First-principles data

ωB97X-D3(BJ) predicts that the gas-phase insertion TaI5 + SiF2 → Ta(SiF2I)I4 (remark: the bond is only partly broken in the product) has a q_Hirshfeld(Ta) in the product of 0.24 e and a q_Hirshfeld(Si) in the product of 0.30 e.